DFT results

[r2SCAN+rVV10] single Cu adatom on the Ag(111) surface: d_min(adatom–Ag) at the lowest-energy adsorption site = 2.52 Å, height h at the preferred adsorption site, above the top atom of the clean surface = 1.85 Å, Bader charge at the most stable site = 0.05 e, size of the adatom's Hirshfeld spin moment at its lowest-energy binding site = 0.00 Bohr magnetons, hcp−fcc hollow-site energy difference = 0.010 eV